Calculated properties

- Pd4AuIn (space group C2/m): r²SCAN+SOC calculated band gap 0.00 eV
- HgGaBr4 (space group P-1), P = 1.5 GPa: evGW0@PBEsol calculated band gap 4.21 eV